Task: estimate the r²SCAN+rVV10 with HSE06 band edges result for Lu₂O₃(110) (Ia3̄) on a GdGaO₃(100) (Pnma) substrate (remark: 4f levels left out).
Answer: Ev(Lu₂O₃) - Ev(GdGaO₃) 0.732 eV and Ec(Lu₂O₃) - Ec(GdGaO₃) 0.625 eV